LAK on r2SCAN geometries gives an O atom (bonded to 1 In, 1 Ga and 1 Zn; 2.86 Å from the defect) at interstitial H (charge -1; as H on metal; nearest metals Zn at 1.7 Å, Ga at 1.7 Å, Zn at 2.7 Å, Ga at 3.2 Å and Ga at 3.2 Å) in amorphous InGaZnO$_4$ (remark: such values missed their lab check; a learned potential made the glass; usually not the lowest form at this charge) a ¹⁷O quadrupole coupling constant (C_Q) of 4.34 MHz.
HSE06 on r2SCAN geometries gives an O atom (bonded to 3 In; 3.88 Å from the defect) at interstitial H (charge -1; as H on metal; nearest metals Zn at 1.6 Å, In at 2.1 Å, In at 3.1 Å, In at 3.6 Å and Zn at 3.6 Å) in amorphous oxide of In and Zn in the atomic ratio 2:1 (remark: such values missed their lab check; a learned potential made the glass; usually not the lowest form at this charge; the sign means little, as η is near 1) a ¹⁷O quadrupole coupling constant (C_Q) of 4.75 MHz.
DFT (r2SCAN) predicts that an O atom (neighbours Ga at 1.83 Å (which has 4 O), Zn at 1.98 Å (4 O), In at 2.16 Å (5 O), In at 2.57 Å (5 O); 3.87 Å from the defect) at an O vacancy (charge +2; the missing O was bonded to 3 In and 1 Zn; nearest metals Zn at 1.9 Å, In at 2.3 Å, In at 2.4 Å, In at 2.6 Å and In at 3.4 Å) in amorphous In-Ga-Zn oxide (In:Ga:Zn = 3:1:2) (remark: such values missed their lab check; a learned potential made the glass; includes a lasting rearrangement of the glass) has a ¹⁷O quadrupole coupling constant (C_Q) of -3.74 MHz and an EFG asymmetry parameter η of 0.46.
DFT (r2SCAN) predicts that an O atom (bonded to 1 Ga and 3 Zn; 2.87 Å from the defect) at an O vacancy holding one H (charge +1; as H on metal; the missing O was bonded to 1 In and 2 Zn; nearest metals Zn at 1.8 Å, Zn at 1.9 Å, In at 2.8 Å, Zn at 2.8 Å and Zn at 3.3 Å) in amorphous In-Ga-Zn oxide (In:Ga:Zn = 1:1:2) (remark: such values missed their lab check; a learned potential made the glass) has a ¹⁷O quadrupole coupling constant (C_Q) of -2.47 MHz and an EFG asymmetry parameter η of 0.70.
r2SCAN with semicore states predicts that an O atom (bonded to 2 In and 1 Ga at 1.83 to 2.13 Å) in a-InGaZnO (In:Ga:Zn = 1:2:1) (undefected host, quenched structure no. 2) (remark: such values missed their lab check; a learned potential made the glass) has a ¹⁷O quadrupole coupling constant (C_Q) of 5.11 MHz.